First-principles data

PBEsol+D3(BJ) run on trigonal arsenic(III) selenide (P-3m1) finished: direction-averaged hole mass mh (harmonic mean) = 0.419 m0
DFT-PBEsol run on tetragonal La2PdCu3As4 (P-4m2), point defect Y_La, 1/8 substitution finished: D(E) averaged from about 0.4 eV below to about 0.4 eV above EF = 0.286 states/eV per atom
DFT-PBEsol run on K2TaNbO6 (Imm2) finished: theoretical band gap = 1.90 eV [lab value: KTa0.5Nb0.5O3 (alloy): band gap 3.6 eV]
DFT-HSE06 run on Rb11RaK8Cu4Sb8 (R3m) finished: theoretical widest band gap in the vicinity of the Fermi level = 1.399 eV, theoretical occupied-unoccupied gap = 0.000 eV
r2SCAN+D4 run on monoclinic AuAlS2 (110) (P2/c), t_film = 15.7 Å finished: surface energy σ = 0.79 J/m^2
DFT-r2SCAN run on tetragonal RbKMgH4 (100) (I4mm), t_film = 8.1 Å finished: E_vac − E_CBM = 0.43 eV
DFT-PBEsol run on GaAlPSb (Cm) (remark: doubtful: the gap is so narrow that the bands may be inverted) finished: direction-averaged hole mass mh (harmonic mean) = 0.207 m0
DFT-HSE06 run on trigonal Na3HF2 (P-3m1) finished: average volume per atom = 12.9 A^3/atom
SevenNet-l3i5 (machine-learned potential) run on tetragonal PtPd12Bi3 (P4/mmm), neutral point defect Pt_Pd (site 3 of 5), 32-atom supercell, referenced to the pure elements finished: defect formation energy = 0.31 eV
DFT-HSE06 run on trigonal SnSiTe3 (P-31m), 2D sheet, 2 monolayers finished: theoretical band gap = 0.00 eV
r2SCAN+D3(BJ)-ATM run on trigonal KPtO6I (11-20) (P312), t_film = 5.2 Å finished: E_vac − E_CBM = 4.86 eV
DFT-HSE06 run on V8N (P42/mnm), (100) surface, 12.9 Å film finished: D(E) averaged from about 0.2 eV below to about 0.2 eV above EF = 0.717 states/eV per atom
DFT-r2SCAN run on Sr3Ag8In3 (C2/m), neutral In vacancy (next to 4 Ag and 4 In), 28-atom cell finished: D(E) averaged from about 0.4 eV below to about 0.4 eV above EF = 0.428 states/eV per atom
HLE16 run on monoclinic Cd3HgSe2Te2 (Pm) finished: theoretical widest band gap in the vicinity of the Fermi level = 0.668 eV, theoretical occupied-unoccupied gap = 0.668 eV
DFT-HSE06 run on trigonal Ni2Zn2Ge (P-3m1) finished: D(E) averaged from about 0.2 eV below to about 0.2 eV above EF = 0.341 states/eV per atom
MS-B86bl run on rhombohedral Mg2IrAl3 (R-3m), point defect Ag_Ir, 1/8 substitution (remark: doubtful: it includes the strain energy of another functional's geometry) finished: substitution energy E_sub = 1.76 eV
B3PW91 run on tetragonal BaMgPF (P4/nmm), neutral point defect V_P, 64-atom simulation cell (remark: doubtful) finished: cell spin magnetic moment = 1 μ_B
rev-vdW-DF2 run on hexagonal lanthanum aluminum germanide (P-6m2), neutral point defect V_La, 24-atom simulation cell finished: D(E) averaged from about 0.4 eV below to about 0.4 eV above EF = 0.403 states/eV per atom
DFT-r2SCAN run on tetragonal IrNi2Zn4 (I4/mmm), point defect Mn_Ir, 1/4 substitution finished: unit-cell edge length a = 5.623 Å, unit-cell edge length c = 6.119 Å, mean dopant-site bond length (CN = 12) = 2.590 Å, ΔV/V (per-atom volumes) = -0.137 %
MACE-MPA-0 (machine-learned potential) run on monoclinic Ti3Co2Ni2Zn (Cm) finished: average volume per atom = 13.0 A^3/atom
DFT-HSE06 run on hexagonal La3RhNi2Sn3 (10-10) (P-62m), t_film = 12.8 Å finished: theoretical band gap = 0.00 eV
DFT-PBEsol run on VMnRuZn (F-43m) (remark: doubtful; without LO-TO splitting) finished: ω_max(Γ) = 257 cm^-1
DFT-r2SCAN run on Sr2Pt3NiAl4 (C222) finished: D(E) averaged from about 0.4 eV below to about 0.4 eV above EF = 0.497 states/eV per atom
r2SCAN+SOC run on tetragonal Zr2TaGe2 (100) (P4/mbm), t_film = 3.5 Å finished: WF = 3.93 eV
DFT-PBEsol run on tetragonal UIr2Si2 (100) (P4/nmm), t_film = 8.1 Å (remark: not the ground state) finished: total magnetic moment per atom = 0.32 μB per atom
PET-OMat-S (machine-learned potential) run on tetragonal Ag3AuIn8 (P422) finished: isotropic aggregate VS = 1.048 km s⁻¹, Debye temperature from elastic wave velocities = 123.7 K
DFT-PBEsol run on monoclinic BaSrMgGa2As4 (Cm) finished: formation enthalpy = -0.71 eV/atom
DFT-r2SCAN run on monoclinic ScGe2Sb3Te8 (Cm), 2D sheet, 1L finished: theoretical Eg^dir = 0.235 eV
DFT-HSE06 run on orthorhombic TiCu2 (010) (Cmcm), t_film = 9.0 Å finished: D(E) averaged from about 0.4 eV below to about 0.4 eV above EF = 0.432 states/eV per atom
rVV10 run on monoclinic SnSSe (C2/c), 2D sheet, 2 monolayers finished: cleavage energy = 0.39 J/m^2
HISS+SOC run on rhombohedral Sc2GeS (R-3m) finished: theoretical band gap = 0.00 eV
PET-MAD-S 1.6 (machine-learned potential) run on LaAuAl (Imm2) finished: lowest optical phonon frequency at Γ (imaginary shown as negative) = 38.99 cm^-1